First-principles data

Q: What does TPSS give for V4AlC3 MAX phase?
A: The DOS within ~0.4 eV of EF is 0.416 states/eV per atom.

Task: estimate the vdW-DF-cx result for Ti5Nb2C3N4 (No. 160).
Answer: DOS within ~0.4 eV of EF 0.344 states/eV per atom

Q: What does PBE+D3(BJ) give for Mo2VReS8 (No. 187) (under biaxial strain of +2% in the (0001) plane)?
A: The DOS within ~0.4 eV of EF is 0.337 states/eV per atom, the largest single-site spin moment (m_max) is 0.611 μ_B, the strain-induced change in total energy is 8.104 meV per atom and the direction-averaged in-plane stress σip (positive for tension) is 4.058 GPa.

Task: estimate the GGA-PBE result for HfZrCN (No. 6) (+1% uniaxial strain parallel to [010]).
Answer: DOS within ~0.4 eV of EF 0.236 states/eV per atom